grain-boundary diffusion of Mg along the (11-22)[1-100] symmetric tilt boundary of hcp Ru by RPBE (remark: the same calculation in r2SCAN missed its lab check) → segregation energy from its most stable site in bulk Ru (negative if bound) -0.46 eV